Simulation summary

Within vdW-DF3-opt1, Li3PSe4 in Pmn21 is found to have a mean electron effective mass of 0.66 m_e.